Calculated properties

| Crystal | System | Theory | Remark | Result |
|---|---|---|---|---|
| amorphous SiO2 with 4.1 F per nm² | reaction F* + BuSH → SBu* + HF (BuSH = butanethiol), 1.45 nm² cell | ωB97M-V//r2SCAN+rVV10 | r2SCAN+rVV10 missed its lab check on barriers; one patch of a glass that a learned potential made; the slab has a lower form | Ea from the adsorbed state 2.03 eV; transition-state level, with the zero of energy at the separated reactants 1.31 eV |
| H/Si(001)-(2×1), H-covered everywhere but the reaction site | reaction P(SiH3)3(g) → P(SiH3)2* + SiH3* (dissociative adsorption) at the two atoms of one dimer (bare Si and bare Si), 2.36 nm² surface cell | HSE06-D3(BJ)//r2SCAN+rVV10 | r2SCAN+rVV10 missed its lab check on barriers | activation barrier from the adsorbed state 0.32 eV; ΔE‡ measured from the infinitely separated reactants -1.47 eV; activation energy for the back reaction 1.54 eV |
| amorphous Si₃N₄, surface groups: 4.3 NH₂/nm² + 4.3 NH/nm² | reaction Mo(PhEt)2 → Mo(PhEt)* + PhEt (Mo(PhEt)2 = bis(ethylbenzene)molybdenum) at a full inhibitor layer of acetylacetone (enol) (bound by Hacac + NH2* → C5H7O2* + NH3; 3.4 per nm²), less one molecule per cell,, 1.16 nm² supercell | rev-vdW-DF2//r2SCAN+rVV10 | not checked against measurements; crowded by its periodic images; from a constrained structure, not a true saddle; its edge-sharing tetrahedra may be unusually reactive; one patch of a glass that a learned potential made; the slab has a lower form; the true top may be higher | Ea from the adsorbed state 3.49 eV |
| otherwise clean Si(001)-2×1 with one Ge atom replacing the atom at the nearest equivalent top site not bonded to the site | reaction SiH3* → SiH2* + H* (decomposition of an adsorbed fragment; the group's H moves to a surface Si atom that is three or more bonds from its site, and its Si atom bonds to a surface Ge atom that is two bonds from its site) at the two atoms of one dimer (Si-SiH3 and Si-H), 2.36 nm² surface cell | HSE06-D3(BJ)//r2SCAN+rVV10 | r2SCAN+rVV10 missed its lab check on barriers; a spin crossing wasn't calculated; a structure isn't fully relaxed | E_act 1.01 eV; activation energy for the back reaction 1.31 eV |
| amorphous Al2O3 with 7.2 OH per nm² | reaction OH* + triazole → C2H2N3* + H2O (triazole = 1,2,4-triazole), 1.11 nm² cell | ωB97M-V//r2SCAN+rVV10 | r2SCAN+rVV10 missed its lab check on barriers; a lower path may exist; includes a surface proton's move; one patch of a glass that a learned potential made; other bonds change too; the slab has a lower form | Ea from the adsorbed state 1.01 eV |
| 2×2 Ga adatom structure of clean GaN(0001̄) | reaction Al(CH3)3(g) → Al(CH3)2* + CH3* (dissociative adsorption; Al(CH3)2 goes to the N rest atom and CH3 to the Ga adatom) at an adatom and the nearest rest atom (bare Ga and bare N), 1.05 nm² surface cell | RPBE//r2SCAN+rVV10 | r2SCAN+rVV10 missed its lab check on barriers; a barrierless path may exist | activation barrier from the adsorbed state 0.03 eV; ΔE‡ measured from the infinitely separated reactants -1.18 eV; activation energy for the back reaction 1.33 eV |